Au3 Ga2 Mg4 Pt1 (space group C2) by rev-vdW-DF2 (remark: doubtful: it includes the strain energy of another functional's geometry) -> alloy formation enthalpy from the Immm parent compounds Mg$_{2}$Pt$_{2}$Ga and Mg$_{2}$Au$_{2}$Ga 2.795 meV per atom
Mg4Pt3AuGa2 (space group C2) by r²SCAN+rVV10 (remark: doubtful: it includes the strain energy of another functional's geometry) -> alloy formation enthalpy from the Immm parent compounds Mg$_{2}$Pt$_{2}$Ga and Mg$_{2}$Au$_{2}$Ga -5.493 meV per atom